First-principles data

PdNi₂Si₆ in I4/mmm by MACE-MPA-0 (machine-learned potential) => shear modulus (Hill average) 29.91 GPa, Young's modulus (Hill average) 84.07 GPa, elastic constant C11 189.3 GPa, elastic constant C12 116.4 GPa, elastic constant C13 129.3 GPa, elastic constant C33 211.3 GPa
ordered Hf₀.₂₅Zr₀.₇₅P in P-6m2, P-6m2 ordering, 20% unlike pairs by PET-OMat-S (machine-learned potential) => volume 18.5 Å³/atom
CsZnInCl6 in P312 by r2SCAN => formation energy -1.61 eV/atom
Sr₃Sb₂O₈ in R-3m, -2% (0001) biaxial strain by TM => computed smallest direct gap 2.896 eV
V₃C₂ in Cmcm by r2SCAN (remark: without LO-TO splitting) => highest zone-center phonon 781 cm-1
PbS in Cmcm, at a pressure of 2 GPa by LDA => computed smallest direct gap 0.853 eV [experiment: PbS (rocksalt, Fm-3m) at ambient pressure: smallest direct gap = 0.41 eV (300 K, direct)]
Ti5TaRu6 in Cmmm, -2% biaxial strain in the (100) plane by r2SCAN => density of states within about 0.4 eV of the Fermi level 0.406 states/eV per atom, energy relative to the unstrained cell 16.95 meV/atom, mean in-plane stress, positive in tension -9.201 GPa
BaAgCrTe₃ in P2₁/m, spin-polarized, FM by r2SCAN => magnetic moment 0.50 μB/atom
FeS₂I in C2/m by PBEsol => density of states within about 0.4 eV of the Fermi level 0.839 states/eV per atom, largest spin moment on one atom 0.405 μB
SrCaTeO₅ in Cm by PBEsol => volume 15.8 Å³/atom
Pb₃Cd₂Se₂Te₃ in R3m by PET-OMat-S (machine-learned potential) (remark: without LO-TO splitting) => highest zone-center phonon 136 cm-1
LaCrH₆ in R-3m by PET-OMat-S (machine-learned potential) => formation energy -0.21 eV/atom
Pd5Ni4 in Immm, spins ferromagnetic by r2SCAN => lattice constant a 2.717 Å, lattice constant b 8.085 Å, lattice constant c 10.89 Å, density 10.64 g/cm³, mean distance to the nearest neighbour 2.572 Å
CdHg3S4 in R3m, +2.4% uniaxial strain along [1-100] by r2SCAN => energy relative to the unstrained cell 2.034 meV/atom, uniaxial stress, positive in tension 1.106 GPa
C₅RuSe₅ in C2/c, at a pressure of 2 GPa by r2SCAN+rVV10+SOC => volume 21.9 Å³/atom
LiAs₃O₈ in C2/m, +3% (001) biaxial strain by GW (G₀W₀@HSE06) => computed band gap 4.11 eV
PbSnS₂ in Amm2, +0.5% (001) biaxial strain by r2SCAN+rVV10 => hole mass (harmonic mean over directions) 0.217 m_e, energy relative to the unstrained cell 0.499 meV/atom, mean in-plane stress, positive in tension 0.638 GPa
MgCu₂SiSSe₃ in P1, P1 ordering, 50% unlike pairs by PBEsol => bulk modulus 70 GPa
InGa₄P₂As₃ in Imm2 by r2SCAN+rVV10 => electron effective mass 0.07 m_e
rock-salt BaO, [001]–[110] shear strain: +1.5% by MACE-MPA-0+D3(BJ) (machine-learned potential) => energy relative to the unstrained cell 0.475 meV/atom, shear stress 0.475 GPa
Cs₂RhI₅ in P4/mmm by r2SCAN (remark: doubtful) => density of states within about 0.2 eV of the Fermi level 1.041 states/eV per atom
Rh5Al3 in Cmmm by HSE12s+SOC => volume 13.3 Å³/atom
CoRh3As4P4 in P1 by LAK => hole mass (harmonic mean over directions) 0.281 m_e
In₄P₂BiSb in Pmm2, -1% axial strain in the [100] direction by AM05 (remark: doubtful: the k-mesh, or the interpolation on it, may be too coarse) => volume 30.6 Å³/atom
Pb₃Ge₁₂Si in R3m by PET-MAD-S 1.6 (machine-learned potential) => elastic constant C44 25.02 GPa, Poisson's ratio (Hill average) 0.279, longitudinal speed of sound in a polycrystal 3.884 km/s, transverse speed of sound in a polycrystal 2.152 km/s, elastic Debye temperature 240.1 K
Pt₂CoRu₅Al₈ in I4/mmm by r2SCAN => density of states within about 0.4 eV of the Fermi level 0.449 states/eV per atom
NbW₂S₃Te₃ in Cm by r2SCAN+D3(BJ) => formation energy -0.64 eV/atom
KSrP in P4/nmm by LAK => hole mass (harmonic mean over directions) 1.044 m_e, median energy of the optical transitions 4.143 eV
Cu₂HfSSe₂ in C2/m by MACE-MPA-0 (machine-learned potential) => bulk modulus 44 GPa
SrPbSn₂O₆ in I-42m by PBEsol => volume 13.4 Å³/atom
MgCdSi₂As₄ in Aem2 by PBEsol => energy relative to the I-4 order 46.55 meV/atom
rutile VO₂ in P4₂/mnm, [110]–[001] shear strain: +3.6% by SevenNet-0 (machine-learned potential) => energy relative to the unstrained cell 1.718 meV/atom, shear stress 0.697 GPa